DFT results

| crystal | space group | case | method | remark | highest Γ-point phonon frequency [cm⁻¹] |
|---|---|---|---|---|---|
| ZnSiN2 (zinc silicon nitride) | R3m, no. 160 | at the lattice parameters of ZnGeN2 | MACE-MPA-0 (machine-learned potential) | without LO-TO splitting | 878 |